Simulation summary

Within HSE06 ΔSCF on r2SCAN+rVV10 geometries, an O atom (bonded to Ru, and to Hf of the surface) of intact adsorbed RuO4 on fluorinated monoclinic HfO2(-111), with 18.3 F per nm² (coverage 0.76 per nm²) (remark: not checked against measurements; the surface is metastable, as it has a lower form; a bond of the surface opens; less sure, as electrons probably drifted into a level that the hole pulls down) is found to have an O 1s CLS vs. Ru-bonded O in gas-phase RuO₄ of -0.23 eV.
Within DFT-r2SCAN, an O atom (bonded to 2 In and 1 Ga; 3.12 Å from the defect) at an O vacancy (charge 0; the missing O was bonded to 1 Ga and 2 Zn; nearest metals Zn at 1.4 Å, Zn at 1.6 Å, Ga at 1.6 Å, Zn at 3.5 Å and Ga at 3.6 Å) in InGaZnO₄ (amorphous, low density, 5.24 g/cm³) (remark: not checked against measurements; a learned potential made the glass; with the core hole its sign may differ) is found to have an initial-state ΔBE(O 1s) vs. the O mean in the defect-free film of -0.46 eV and a change in the atom's initial-state O 1s binding energy on introducing the defect of -0.03 eV.
Within DFT-PBEsol, a (110) superlattice of rock-salt SrO and BaO (2 and 2 cation planes in turn, stress-free, space group Pmmn, pseudocubic axes a ≤ b, single domain at 0 K and fixed strain) (remark: not checked against measurements) is found to have a dielectric constant κ normal to the layers, averaged over the field range ±1 MV/cm of 35.2, an induced polarization perpendicular to the layers at E = 1 MV/cm of 3.03 μC/cm² and a stored energy density U at 1 MV/cm along the stacking direction of 1.51 J/cm³.
The carbon–carbon complex (Cᵢ–Cᵢ) in cubic diamond (carbon) (charge -1, spin 1/2, about C1 symmetry, nucleus: C with 4 C at 1.49 to 1.58 Å, 4.11 Å from the atom with the most spin) was studied in r2SCAN on HSE06 geometries, where its N↑ − N↓ in the atom's Voronoi cell equals 0.040 electrons.
An O atom (bonded to 1 In, 1 Ga and 2 Zn; 2.99 Å from the defect) at an O vacancy holding one H (charge +1; as H on metal; the missing O was bonded to 1 In, 1 Ga and 2 Zn; nearest metals Ga at 1.9 Å, Zn at 2.0 Å, Zn at 2.4 Å, In at 2.8 Å and Zn at 3.6 Å) in amorphous In-Ga-Zn oxide (In:Ga:Zn = 1:3:6) was studied in HSE06 on r2SCAN geometries (remark: such values missed their lab check; a learned potential made the glass), where its oxygen-17 quadrupolar coupling C_Q equals -2.20 MHz.
Ca/Ti co-substituted wurtzite AlN with cation-site fractions of 16.7% Ca and 16.7% Ti ((0001) layer biaxially strained by 0%, one Al₃₂Ca₈Ti₈N₄₈ quasirandom cell, no configurational averaging) was studied in r2SCAN+rVV10 (remark: not checked against measurements), where its cell length a equals 3.250 angstrom and its c-axis length equals 5.098 angstrom.
the reaction SiH4* → SiH3* + H* on Ni/Si-terminated NiSi(111) was studied in r2SCAN+rVV10//rev-vdW-DF2 (remark: the same calculation in rev-vdW-DF2 missed its lab check; the saddle is mainly another motion than the bond's breaking), where its activation barrier relative to the adsorbed reactant equals 0.15 eV and its energy of the activated complex relative to the reactant in the gas phase equals -0.13 eV.
Within r2SCAN+rVV10, the reaction SiH3* → SiH2* + H* (decomposition of an adsorbed fragment; the group's H moves to a surface Si atom that is three or more bonds from its site, and its Si atom bonds to a surface Ge atom that is bonded to its site) at the two atoms of one dimer (Si-SiH3 and Ge-H) on Si(001)-(2×1) with no spectator adsorbates around the reaction site (cell cross-section 2.36 nm² parallel to the surface) (remark: a bare dimer is flat rather than buckled in some state) is found to have a change in the calculated reaction energy on including ZPE of 0.00 eV.
Within PBEsol ΔSCF on r2SCAN+rVV10 geometries, a C atom (in a molecule with no bond to the surface; bonded to 2 H and 2 C) of intact adsorbed (3-aminopropyl)triethoxysilane on amorphous SiO2 with 4.1 Si-CH3 per nm² (coverage 0.69 per nm²) (remark: its lab check passed, but had no case like this; one small patch, and a learned potential made the glass) is found to have a C 1s BE (vs. E_vac of the adsorbate-free surface, one-point calibration to experiment) of 289.24 eV.
An O atom (bonded to H and C; donating an H bond to O) of intact adsorbed tBuCOOH on O-covered Mo(110) (0.50 ML, threefold sites, 2×1) (surface coverage 0.89 nm⁻²) was studied in r2SCAN on r2SCAN+rVV10 geometries, where its ground-state q_Bader(O) equals -1.22 e, its Bader charge on O in the core-hole state, including the charge of the hole equals -0.74 e and its extra electrons in the adsorbate's Bader volumes with the core hole relative to the ground state (overestimate of charge transfer) equals 0.59.
Within ωB97M-V/SMD//B3LYP-D4, the Si–C bond-breaking reaction in NH₃-assisted aqueous hydrolysis of a low-k organosilicate, modeled by the Si(OH)₃-CH₃ cluster (with 3 extra explicit water molecules and 1 M etchant, via an associative route) (remark: this method missed its lab check) is found to have an electronic energy of the pre-reaction complex with respect to the separated reactants of -49.5 kJ mol⁻¹, an electronic energy change from the isolated reactants to the first TS (silicon–oxygen bond formation and hydrogen transfer) of 11.3 kJ mol⁻¹, an electronic energy ΔE of the addition intermediate referenced to the free reactants of -13.3 kJ mol⁻¹, a ΔE(TS2, Si–C cleavage + H transfer) vs. separated reactants of 100.7 kJ mol⁻¹ and a product complex (PC) electronic energy relative to infinitely separated reactants of -126.4 kJ mol⁻¹.
Within B2GP-PLYP-D3(BJ)//ωB97X-D3(BJ), ion-pair production in the gas phase (e + NiCl₂(AsH₃) → NiCl(AsH₃)⁺ + Cl⁻ + e) (remark: not checked against measurements) is found to have a thermochemical threshold at 0 K of 7.64 eV.
Within r2SCAN+rVV10, the reaction Si-N + HF → Si-F + H-N of one molecule with one Si-N bond in hydrogenated amorphous SiCN with 21 atomic percent hydrogen (simulated as Si₄₆N₃₂C₂₆H₂₈) (at one 1.79 Å bond picked for a low product, with the attacked Si bonded to 1 H and 3 N, and the leaving N to 3 Si at angles of 89° and 120° to the bond, at the transition state) (remark: the glass is a bond-switching model; the highest of 2 saddles) is found to have a Bader effective charge of the Si being attacked of 2.97 e, a Bader charge on the leaving N atom of -2.29 e, a Bader charge of the fluorine from the molecule of -0.80 e and a QTAIM charge of the transferred H atom of 0.74 e.
Within r2SCAN-D4//ωB97X-D3(BJ), the reaction GeOBr(g) → GeO(g) + Br(g) (remark: not checked against measurements) is found to have a bond strength (BDE, 0 K) of 1.22 eV.
Within DFT-r2SCAN, the hydrogen–hydrogen complex (Hᵢ–Hᵢ) in wurtzite beryllia (space group No. 186) (most favourable atomic arrangement for each defect charge) (remark: not checked against measurements) is found to have an algebraically smallest eigenvalue of Pij, the elastic dipole tensor, in the 0 charge state (positive if the crystal expands) of 9.4 eV, a P2 (q = 0), elastic dipole tensor eigenvalue with P1 ≤ P2 ≤ P3 (positive for expansion) of 9.4 eV and a maximum eigenvalue of the elastic dipole tensor Pij for q = 0 (positive = expansive) of 9.7 eV.
F⁻-induced Si–Si bond scission in the silicon model cluster SiH₂(SiH₃)–SiH₃ in water (1 further explicit water, etchant at 1 mol/L, associative path) was studied in ωB97M-V/SMD//B3LYP-D4 (remark: this method missed its lab check; rough, as its top isn't a saddle; with so few waters the separated reactants lie too high, so the etchant seems too reactive), where its gas-phase electronic contribution to ΔG‡ at 25 °C equals -90.6 kJ mol⁻¹, its continuum solvation term of the activation Gibbs energy ΔG‡ at 25 °C equals 111.9 kJ mol⁻¹, its ZPE correction to the activation free energy at 25 °C equals -0.3 kJ mol⁻¹, its thermal enthalpy contribution to the Gibbs free energy of activation at 25 °C equals 3.2 kJ mol⁻¹ and its −TΔS contribution to ΔG‡ at 25 °C equals 32.8 kJ mol⁻¹.
SiF₂I(a) → SiF₂(a) + I(a) on the Si-terminated (101̄2) face of TaSi₂ was studied in harmonic transition-state theory on RPBE//rev-vdW-DF2 (remark: the surface itself rearranges), where its log10 kb (s⁻¹ per site, unit coverages) at 300 °C equals 10.2.
a single gas-phase pair of neutral Ga and Ba atoms (lowest electronic state found, relative to the separated-atom limit) was studied in scalar-relativistic PBE0 (remark: not checked against measurements), where its interaction energy ΔE_int at 0.7 Å equals 809.8 eV, its interaction energy ΔE_int at 0.8 Å equals 488.0 eV, its interaction energy ΔE_int at 0.9 Å equals 299.0 eV, its interaction energy ΔE_int at 1 Å equals 190.2 eV, its interaction energy ΔE_int at 1.1 Å equals 125.7 eV and its interaction energy ΔE_int at 1.2 Å equals 85.23 eV.
orthorhombic CaIr₂B₂ (space group No. 70) (r2SCAN-relaxed structure, a < b < c) was studied in r2SCAN+SOC + Boltzmann transport with a constant relaxation time (remark: the same calculation in r2SCAN missed its lab check on Hall coefficients for a constant mean free path; the mean Hall coefficient's sign depends on the scattering that is assumed; so anisotropic that a polycrystal's value can lie far from the mean), where its 295 K ordinary Hall coeff. (low field, B along a, − for electrons, + for holes) equals 13.4 ×10⁻¹⁰ m³/C, its ordinary low-field Hall coefficient RH for B ∥ b at 295 K (negative for electrons) equals 3.12 ×10⁻¹⁰ m³/C, its ordinary Hall coefficient R0 in the low-field limit (T = 295 K, H ∥ c, negative for electrons) equals -13.0 ×10⁻¹⁰ m³/C and its ordinary RH at 295 K (low-field limit, directional average, negative if electron-like) equals 1.20 ×10⁻¹⁰ m³/C.
Within r2SCAN+rVV10, layered hexagonal (held flat) Al0.75Sc0.25N with Y on 8.33% of the cation sites (clamped to the wurtzite phase's (0001) plane at +2% biaxial strain, one quasi-random Al32Sc12Y4N48 cell) is found to have an effective coordination number of nitrogen of 3.9 and a mean bond distance of N to its bonded neighbours of 1.959 angstrom.
Within DFT-HSE06, NiAs-type rhodium monotelluride (remark: not checked against measurements) is found to have a ballistic conductance per unit area across the (0001) plane of 0.893 ×10¹⁵ S/m², a ballistic conductance per unit area across the (101̄0) plane of 0.560 ×10¹⁵ S/m², a ballistic conductance per unit area across the (112̄0) plane of 0.577 ×10¹⁵ S/m², a ballistic conductance per unit area across the (101̄1) plane of 0.646 ×10¹⁵ S/m² and a ⟨G/A⟩ in the ballistic limit, averaged over all plane normals of 0.666 ×10¹⁵ S/m².
Within LAK, LiMgPdSn (space group F-43m) (r2SCAN structure) is found to have a ballistic conductance per unit area across the (001) plane of 0.606 ×10¹⁵ S/m², a ballistic conductance per unit area across the (110) plane of 0.611 ×10¹⁵ S/m² and a ballistic conductance per unit area across the (111) plane of 0.641 ×10¹⁵ S/m².
Within ωB97X-D3(BJ), the reactant complex (RC) of HfI₄(g) + Si(OCH₃)(OSiH₃)₃(g) → Hf(OSi(OSiH₃)₃)I3(g) + CH₃I(g) (singlet; second reactant: a molecular model of a methoxy group; surface modeled: silica) is found to have a length of the Hf–I bond that is cleaved in the reaction of 2.76 angstrom, a Mayer bond order for the hafnium–iodine bond that undergoes cleavage in the reaction of 1.07, a length of the C–O bond that is cleaved in the reaction of 1.44 angstrom, a Mayer bond order for the carbon–oxygen bond that undergoes cleavage in the reaction of 0.81, a Hf-O bond distance (bond that forms during the reaction) of 2.28 angstrom and a Mayer bond order of the Hf–O bond formed in the reaction of 0.33.
Within r2SCAN+rVV10, the etch step CHF3(g) → CHF2 (on 1 Mg and 1 O) + F (on 1 Mg) (CHF3 breaking its C-F bond) on bare MgO(100) (1.41 nm² cell) (remark: not checked against measurements) is found to have an intrinsic activation barrier (referenced to the adsorbed reactants) of 2.49 eV, a transition-state energy relative to the separated reactants of 2.10 eV, a reverse barrier of 2.37 eV and an overall activation energy (maximum energy increase from any state to any subsequent state) of 2.49 eV.